low-density amorphous structure of InGaZnO4 at 4.75 grams per cubic centimetre, O atom (bonded to 2 In and 2 Ga at 1.89 to 2.34 Å), defect-free, quenched sample 6 by LAK on r2SCAN geometries (remark: such values missed their lab check; a learned potential made the glass) => quadrupole coupling C_Q of ¹⁷O 1.51 MHz